First-principles data

We ran r²SCAN+rVV10 on C5H5BrCuIN2 [P21/c, no. 14] and found that its b-axis hole effective mass is 0.59 m₀.
We ran r²SCAN+rVV10 on C9H11Cl2NO2 [C2/m, no. 12] and found that its hole effective mass mh* at 2° to the [101] axis is 10 m₀, its hole eff. mass (21° from c) is 28 m₀ and its b-axis hole effective mass is 42 m₀.
We ran r²SCAN+rVV10 on C6H5O7PSSn2 [P-1, no. 2] and found that its hole effective mass mh* at 10° to the [1−1−1] axis is 2.7 m₀, its hole effective mass mh* at 22° to the [11−1] axis is 3.9 m₀ and its hole effective mass mh* at 17° to the [101] axis is 8.0 m₀.
When RbPa(PO4)2 [P-3, no. 147] is calculated with r²SCAN, the effective hole mass parallel to the ab plane is 4.2 m₀ and the effective mass of holes in the c direction is 4.0 m₀.
We ran r²SCAN+rVV10 on C21H28Cl6O3 [P1, no. 1] and found that its hole effective mass along the a axis is 10 m₀.
When CdMnO3 [R-3] is calculated with r²SCAN+U, the effective hole mass parallel to the ab plane is 3.5 m₀ and the effective mass of holes in the c direction is 2.9 m₀.
When BaTi6O13 [P-1, no. 2] is calculated with r²SCAN, the valence-band hole effective mass at an angle of 26° to a is 2.3 m₀, the hole effective mass at 42° from the c* axis is 5.7 m₀ and the mh* (36° from b*) is 8.2 m₀.
When Lu2MoO6 [I41/acd, no. 142] is calculated with r²SCAN, the effective hole mass parallel to the ab plane is 1.3 m₀.